First-principles data

r2SCAN+rVV10 run on α-cristobalite SiO2 cut along the (101) plane and hydroxylated to 4.9 Q³ Si–OH groups per nm², etch step (*O)HfF3 + H2O(g) → *OH + HfF3(OH)(g) (H2O breaking the last Hf-O back bond; once the site has reacted with 2 HF; Hf in place of the reacting Si atom; the site also has a dative bond to *OH), 1.63 nm² cell (remark: the reference surface relaxed to a lower form; the saddle covers only part of the step) finished: change in the cell's outward dipole (at the transition state, from the surface before the step) = -0.12 e Å
r2SCAN+rVV10 run on Si(100)-(2×1), with one Cl on each dimer atom, etch step (*Si)2(*SiCl)SnCl → the surface without it + SnCl2(g) (SnCl2 leaving, with its neighbour's Cl; Sn in place of the reacting Si atom), 1.18 nm² cell (remark: for the first to leave a perfect terrace; other bonds change too) finished: change in the cell's outward dipole (after the step, with any gaseous product gone, from the surface before the step) = 0.13 e Å
r2SCAN+rVV10 run on H/Ge(111) at a coverage of one H on every top-layer Ge atom, etch step (*Ge)3Ge(CH3) + H2O(g) → (*Ge)2Ge(CH3)(OH) + *GeH (H2O breaking the Ge-Ge back bond), 1.25 nm² cell finished: change in the cell's outward dipole (at the transition state, from the surface before the step) = 0.12 e Å, Hirshfeld charge of the reacting O atom (at the transition state) = -0.20 e, Hirshfeld charge of the reacting H atom (at the transition state) = 0.01 e, change in the cell's outward dipole (with the products adsorbed, from the surface before the step) = 0.12 e Å